Simulation summary

compound & system & functional & sphere-integrated magnetic moment on the HCl fragment after 28.3 fs [μ_B] & sphere-integrated magnetic moment on the HCl fragment after 56.8 fs [μ_B] & sphere-integrated magnetic moment on the HCl fragment after 89.8 fs [μ_B] & sphere-integrated magnetic moment on the HCl fragment after 128.8 fs [μ_B] & sphere-integrated magnetic moment on the HCl fragment after 170.8 fs [μ_B] & sphere-integrated magnetic moment on the HCl fragment after 220.3 fs [μ_B] \\
\hline
SiO2 α-cristobalite (101) with 4.9 Q3 silanols per nm², subsequently modified by adding 4.9 HCl per nm² & recoil ejection of HCl from the surface, one trajectory at 0 K in a 1.63 nm² cell, HCl (no covalent bonds to the surface, H 0.34 Å under the highest atom) recoiling as a whole along the outward normal with 0.6858 eV & r2SCAN molecular dynamics & 0.00 & 0.00 & 0.00 & 0.00 & 0.00 & 0.00 \\